DFT results

PF3 adsorbed on Si-terminated MnP-type RhSi(011) (axes b < a < c) by rev-vdW-DF2 (remark: this method missed its lab check on binding energies) => ΔG_ads (harmonic approximation, 200 °C, 10 Pa) 0.09 eV, ΔG_ads (harmonic approximation, 300 °C, 10 Pa) 0.34 eV, ΔG_ads (harmonic approximation, 400 °C, 10 Pa) 0.58 eV
Si3H8/MoSi2(10-11) (hexagonal phase, Si termination) by rev-vdW-DF2 (remark: this method missed its lab check on binding energies) => ΔG_ads (harmonic approximation, 200 °C, 10 Pa) 0.68 eV, ΔG_ads (harmonic approximation, 300 °C, 10 Pa) 0.92 eV, ΔG_ads (harmonic approximation, 400 °C, 10 Pa) 1.16 eV
WCl5 adsorbed on the Si-terminated (112) surface of tetragonal WSi2 by optB88-vdW//rev-vdW-DF2 (remark: the same calculation in rev-vdW-DF2 missed its lab check on binding energies) => ΔG_ads (harmonic approximation, 200 °C, 10 Pa) -1.44 eV, ΔG_ads (harmonic approximation, 300 °C, 10 Pa) -1.15 eV, ΔG_ads (harmonic approximation, 400 °C, 10 Pa) -0.87 eV
CH3CH2CHCH2(ads) on Ru(10-11) by rev-vdW-DF2 (remark: this method missed its lab check on binding energies) => ΔG_ads (harmonic approximation, 200 °C, 10 Pa) -0.45 eV, ΔG_ads (harmonic approximation, 300 °C, 10 Pa) -0.17 eV, ΔG_ads (harmonic approximation, 400 °C, 10 Pa) 0.11 eV
SiCl2F2 adsorption on Ni-terminated δ-Ni2Si(100), axes ordered b < a < c by optB88-vdW//rev-vdW-DF2 (remark: the same calculation in rev-vdW-DF2 missed its lab check on binding energies) => ΔG_ads (harmonic approximation, 200 °C, 10 Pa) 0.48 eV, ΔG_ads (harmonic approximation, 300 °C, 10 Pa) 0.73 eV, ΔG_ads (harmonic approximation, 400 °C, 10 Pa) 0.98 eV
CH2NH on Al/Co-terminated CoAl(110) by rev-vdW-DF2 (remark: this method missed its lab check on binding energies) => ΔG_ads (harmonic approximation, 200 °C, 10 Pa) -0.69 eV, ΔG_ads (harmonic approximation, 300 °C, 10 Pa) -0.41 eV, ΔG_ads (harmonic approximation, 400 °C, 10 Pa) -0.13 eV
AlCp adsorbed on Al-terminated Al3Ta(110) by rev-vdW-DF2 (remark: this method missed its lab check on binding energies) => ΔG_ads (harmonic approximation, 200 °C, 10 Pa) -0.19 eV, ΔG_ads (harmonic approximation, 300 °C, 10 Pa) 0.05 eV, ΔG_ads (harmonic approximation, 400 °C, 10 Pa) 0.30 eV
Si3H8 on Si/Ti-terminated Ti5Si3(0001) by RPBE//rev-vdW-DF2 (remark: the same calculation in rev-vdW-DF2 missed its lab check on binding energies; its magnetic state may differ from rev-vdW-DF2's; the program warned about an electronic state) => ΔG_ads (harmonic approximation, 200 °C, 10 Pa) -0.11 eV, ΔG_ads (harmonic approximation, 300 °C, 10 Pa) 0.18 eV, ΔG_ads (harmonic approximation, 400 °C, 10 Pa) 0.46 eV
SiI4 on Ni/Si-terminated NiSi(111) by rev-vdW-DF2 (remark: this method missed its lab check on binding energies; some starts fell apart, so it may be short-lived) => ΔG_ads (harmonic approximation, 200 °C, 10 Pa) 0.52 eV, ΔG_ads (harmonic approximation, 300 °C, 10 Pa) 0.78 eV, ΔG_ads (harmonic approximation, 400 °C, 10 Pa) 1.04 eV
adsorbed I atom on NiAl(110) with mixed Al–Ni termination by RPBE//rev-vdW-DF2 (remark: the same calculation in rev-vdW-DF2 missed its lab check on binding energies) => ΔG_ads (harmonic approximation, 200 °C, 10 Pa) -1.16 eV, ΔG_ads (harmonic approximation, 300 °C, 10 Pa) -0.95 eV, ΔG_ads (harmonic approximation, 400 °C, 10 Pa) -0.75 eV
CO(ads) on Pt(111) by rev-vdW-DF2 (remark: this method missed its lab check on binding energies) => ΔG_ads (harmonic approximation, 200 °C, 10 Pa) -0.74 eV, ΔG_ads (harmonic approximation, 300 °C, 10 Pa) -0.50 eV, ΔG_ads (harmonic approximation, 400 °C, 10 Pa) -0.26 eV
CH3CH(CH3)NCCHNC(CH3)CH3 adsorbed on Co/Si-terminated CoSi(100) by rev-vdW-DF2 (remark: this method missed its lab check on binding energies) => ΔG_ads (harmonic approximation, 200 °C, 10 Pa) -1.90 eV, ΔG_ads (harmonic approximation, 300 °C, 10 Pa) -1.55 eV, ΔG_ads (harmonic approximation, 400 °C, 10 Pa) -1.19 eV
Rh(CH2CHCH2)(CO)2(ads) on Rh(111) by RPBE//rev-vdW-DF2 (remark: the same calculation in rev-vdW-DF2 missed its lab check on binding energies) => ΔG_ads (harmonic approximation, 200 °C, 10 Pa) -0.19 eV, ΔG_ads (harmonic approximation, 300 °C, 10 Pa) 0.10 eV, ΔG_ads (harmonic approximation, 400 °C, 10 Pa) 0.39 eV
CH3 adsorbate on (021)-oriented C49 TiSi2 terminated by its Si plane (lattice constants a < c < b) by r2SCAN+rVV10//rev-vdW-DF2 (remark: the same calculation in rev-vdW-DF2 missed its lab check on binding energies) => ΔG_ads (harmonic approximation, 200 °C, 10 Pa) -1.41 eV, ΔG_ads (harmonic approximation, 300 °C, 10 Pa) -1.17 eV, ΔG_ads (harmonic approximation, 400 °C, 10 Pa) -0.93 eV
zinc adatom on the (0001) surface of cobalt by RPBE//rev-vdW-DF2 (remark: the same calculation in rev-vdW-DF2 missed its lab check on binding energies) => ΔG_ads (harmonic approximation, 200 °C, 10 Pa) -0.01 eV, ΔG_ads (harmonic approximation, 300 °C, 10 Pa) 0.19 eV, ΔG_ads (harmonic approximation, 400 °C, 10 Pa) 0.38 eV
MoCl5 adsorbed on Mo(321) by optB88-vdW//rev-vdW-DF2 (remark: the same calculation in rev-vdW-DF2 missed its lab check on binding energies; some starts fell apart, so it may be short-lived) => ΔG_ads (harmonic approximation, 200 °C, 10 Pa) -5.45 eV, ΔG_ads (harmonic approximation, 300 °C, 10 Pa) -5.17 eV, ΔG_ads (harmonic approximation, 400 °C, 10 Pa) -4.88 eV
Al(CH3CH(CH3)O)(N(CH3)2)2 adsorbed on Al-terminated Al3Ti(110) by RPBE//rev-vdW-DF2 (remark: the same calculation in rev-vdW-DF2 missed its lab check on binding energies) => ΔG_ads (harmonic approximation, 200 °C, 10 Pa) 0.66 eV, ΔG_ads (harmonic approximation, 300 °C, 10 Pa) 1.01 eV, ΔG_ads (harmonic approximation, 400 °C, 10 Pa) 1.37 eV
NH3 adsorbed on Si-terminated ZrSi2(021) (axes c < a < b) by optB88-vdW//rev-vdW-DF2 (remark: the same calculation in rev-vdW-DF2 missed its lab check on binding energies) => ΔG_ads (harmonic approximation, 200 °C, 10 Pa) 0.22 eV, ΔG_ads (harmonic approximation, 300 °C, 10 Pa) 0.45 eV, ΔG_ads (harmonic approximation, 400 °C, 10 Pa) 0.67 eV
C2H4 adsorbed on Sc/Si-terminated ScSi(010) (axes c < a < b) by r2SCAN+rVV10//rev-vdW-DF2 (remark: the same calculation in rev-vdW-DF2 missed its lab check on binding energies) => ΔG_ads (harmonic approximation, 200 °C, 10 Pa) 0.10 eV, ΔG_ads (harmonic approximation, 300 °C, 10 Pa) 0.34 eV, ΔG_ads (harmonic approximation, 400 °C, 10 Pa) 0.58 eV
CH3OH adsorbed on Ru/Si-terminated CsCl-type RuSi(110) by rev-vdW-DF2 (remark: this method missed its lab check on binding energies) => ΔG_ads (harmonic approximation, 200 °C, 10 Pa) 0.60 eV, ΔG_ads (harmonic approximation, 300 °C, 10 Pa) 0.83 eV, ΔG_ads (harmonic approximation, 400 °C, 10 Pa) 1.06 eV
TiBr4 on Al-terminated γ-TiAl(110) by rev-vdW-DF2 (remark: this method missed its lab check on binding energies) => ΔG_ads (harmonic approximation, 200 °C, 10 Pa) -1.02 eV, ΔG_ads (harmonic approximation, 300 °C, 10 Pa) -0.75 eV, ΔG_ads (harmonic approximation, 400 °C, 10 Pa) -0.48 eV
adsorbed SiH3I on the silicon-terminated (210) surface of TiSi (indexed with b < c < a) by RPBE//rev-vdW-DF2 (remark: the same calculation in rev-vdW-DF2 missed its lab check on binding energies) => ΔG_ads (harmonic approximation, 200 °C, 10 Pa) 0.51 eV, ΔG_ads (harmonic approximation, 300 °C, 10 Pa) 0.77 eV, ΔG_ads (harmonic approximation, 400 °C, 10 Pa) 1.02 eV
PH3 adsorbed on Si-terminated PtSi(011) (axes b < a < c) by r2SCAN+rVV10//rev-vdW-DF2 (remark: the same calculation in rev-vdW-DF2 missed its lab check on binding energies) => ΔG_ads (harmonic approximation, 200 °C, 10 Pa) 0.16 eV, ΔG_ads (harmonic approximation, 300 °C, 10 Pa) 0.38 eV, ΔG_ads (harmonic approximation, 400 °C, 10 Pa) 0.60 eV
cyclo[C(CH2CH3)(SiCl3)CHCHCHCH] adsorbed on Si-terminated IrSi(011) (axes b < a < c) by optB88-vdW//rev-vdW-DF2 (remark: the same calculation in rev-vdW-DF2 missed its lab check on binding energies) => ΔG_ads (harmonic approximation, 200 °C, 10 Pa) -0.25 eV, ΔG_ads (harmonic approximation, 300 °C, 10 Pa) 0.08 eV, ΔG_ads (harmonic approximation, 400 °C, 10 Pa) 0.40 eV